Calculated properties

Calculations on ScTa<sub>2</sub>S<sub>6</sub> [C2/m, #12] with r²SCAN+rVV10 yield a spin polarization of the current (negative for minority spin) of 0.00 %, a v<sub>F</sub> (rms) of 4.16 10⁵ m/s, a smallest principal value of the plasma frequency tensor of 0.82 eV, a ρλ of 29.5 10⁻¹⁶ Ω m², a ρλ along the best axis of 13.4 10⁻¹⁶ Ω m² and a (ρλ)_max (worst axis) of 270.2 10⁻¹⁶ Ω m².
With r²SCAN+rVV10, we obtain for BaCu<sub>2</sub>Bi<sub>2</sub> [I4/mmm, #139] a spin polarization of the current (negative for minority spin) of 0.00 %, a v<sub>F</sub> (rms) of 5.40 10⁵ m/s, a smallest principal value of the plasma frequency tensor of 2.55 eV, a ρλ of 25.4 10⁻¹⁶ Ω m², a ρλ along the best axis of 21.4 10⁻¹⁶ Ω m² and a (ρλ)_max (worst axis) of 40.1 10⁻¹⁶ Ω m².